DFT results

Compound & Functional & Remark & Height of the O atom above the sheet's outer atomic plane (charge -1) [Å] & Bader charge of the O atom (charge -1) [e] \\
\hline
an adatom of O on free-standing monolayer 2H-WTe2 & HSE06 & the same atoms are lower as another defect; such sites, shapes and spins missed their lab check & 1.51 & -1.12 \\